First-principles data

At the LDA level, RhGeO4 (space group Cmmm) shows an average DOS within approximately ±0.2 eV of the Fermi level of 0.476 states/eV per atom.
According to optB86b-vdW, VSn₂S₃Se₃ (space group R3) (+2.4% (0001) biaxial strain) has an average DOS within approximately ±0.2 eV of the Fermi level of 0.303 states/eV per atom.
At the rVV10 level, ZrMoSe₃Te (space group P3m1) (+1.5% shear, axes [11̄00] and [0001]) shows an average DOS within approximately ±0.2 eV of the Fermi level of 0.381 states/eV per atom, a strain energy of 0.126 meV per atom and a stress in shear of 0.110 GPa.
At the HSE12s level, LaLiZn2Al (space group Imm2) shows an average DOS within approximately ±0.2 eV of the Fermi level of 0.664 states/eV per atom.
According to r2SCAN+SOC, intermetallic Sr₂Ag₃In (space group Cm) (pressurized to 2 GPa) has an average DOS within approximately ±0.2 eV of the Fermi level of 0.559 states/eV per atom.
At the LDA level, intermetallic PtAg₂Cu (space group Cmmm) (same cell size and shape as PtPd₂Cu) shows an average DOS within approximately ±0.2 eV of the Fermi level of 0.335 states/eV per atom and a ⟨vF⟩ of 7.921 10⁵ m/s.
At the r2SCAN level, V5Al (space group Cmmm) (at 20 GPa) shows an average DOS within approximately ±0.2 eV of the Fermi level of 0.867 states/eV per atom.
According to r2SCAN, intermetallic YbHgSn (space group P6₃mc) (remark: doubtful: two programs disagree under PBEsol) has an average DOS within approximately ±0.2 eV of the Fermi level of 0.569 states/eV per atom.
According to HSE06, intermetallic Cu₃Sn₄ (space group C2/m) (same cell size and shape as Au₃Sn₄) has an average DOS within approximately ±0.2 eV of the Fermi level of 0.426 states/eV per atom.
According to mBEEF, dicobalt nitride (space group Pnnm) (+2.4% (001) biaxial strain) has an average DOS within approximately ±0.2 eV of the Fermi level of 0.764 states/eV per atom, a strain energy of 13.18 meV per atom and a ⟨σ∥⟩ (tension positive) of 9.492 GPa.
According to WC, CaLaAg2As2 (space group P-3m1) has an average DOS within approximately ±0.2 eV of the Fermi level of 0.370 states/eV per atom.
At the PBEsol level, intermetallic Mg₃TiRh₄ (space group P4/mmm) shows an average DOS within approximately ±0.2 eV of the Fermi level of 0.385 states/eV per atom, a G_Hill of 73.96 GPa, a Young's modulus E in the Hill approximation of 190.3 GPa, an elastic stiffness coefficient c11 of 256.0 GPa, an elastic stiffness coefficient c12 of 95.67 GPa and an elastic stiffness coefficient c13 of 104.9 GPa.
According to r2SCAN+SOC, titanium mononitride has an average DOS within approximately ±0.2 eV of the Fermi level of 0.409 states/eV per atom.
At the r2SCAN+rVV10 level, intermetallic W₅Cr (space group P4/mmm) (same cell size and shape as V₅Cr) shows an average DOS within approximately ±0.2 eV of the Fermi level of 0.453 states/eV per atom.
At the r2SCAN level, ordered Si₀.₅Ge₀.₂₅Sn₀.₂₅ (space group P3m1) shows an average DOS within approximately ±0.2 eV of the Fermi level of 0.076 states/eV per atom.
According to r2SCAN+SOC, intermetallic ZrAu₂Ga (space group I4/mmm) has an average DOS within approximately ±0.2 eV of the Fermi level of 0.437 states/eV per atom and a ⟨vF⟩ of 6.094 10⁵ m/s.